Computed values

## pyrite-type magnesium difluoride, N_F defect
the study of a defect (r2SCAN, along one configuration coordinate) results
defect emission linewidth (FWHM) at T = 300 K: 0.87 eV
Huang-Rhys factor of the defect: 38.2

## CdZn4Te5 in P3m1, Ag on Cd's site
the study of a defect (r2SCAN+rVV10, along one configuration coordinate) results
defect emission linewidth (FWHM) at T = 300 K: 0.23 eV
Huang-Rhys factor of the defect: 9.4

## LaP7 in P21/c, Mn on P's site
the study of a defect (r2SCAN, along one configuration coordinate) results
defect emission linewidth (FWHM) at T = 300 K: 0.24 eV
Huang-Rhys factor of the defect: 7.3

## O1-nickel(IV) oxide, Co_Ni defect
the study of a defect (r2SCAN+rVV10, along one configuration coordinate) results
defect emission linewidth (FWHM) at T = 300 K: 0.14 eV